DFT results

| crystal | space group | theory | remark | ΔEf [eV per atom] |
|---|---|---|---|---|
| ordered Ge₁.₅Sn₀.₅SiN₄ | Pm, #6 | AM05 | doubtful: it includes the strain energy of another functional's geometry | -0.3 |